DFT results

formula	space group	functional	imaginary part of the interband dielectric function at 0.5 eV	imaginary part of the interband dielectric function at 0.75 eV	imaginary part of the interband dielectric function at 1 eV	imaginary part of the interband dielectric function at 1.25 eV	imaginary part of the interband dielectric function at 1.5 eV	imaginary part of the interband dielectric function at 2 eV
hexagonal Al3 B1 Ta5	P63/mcm	r2SCAN	69	41	30	27	26	26